Computed values

Task: estimate the Quantum ESPRESSO (PBE, charged gate) result for H|Ge1Si1|H at −3% strain with 3.3×10¹² electrons per cm².
Answer: Stark shift of the gap 60 meV, gate voltage 1.68 V and capacitance-equivalent thickness 1.87 nm

Q: What does VASP (PBE, rigid bands) give for H|Ge2|CN at +3% strain with 19×10¹² electrons per cm²?
A: The Stark shift of the gap is -44 meV and the gate voltage is 2.09 V.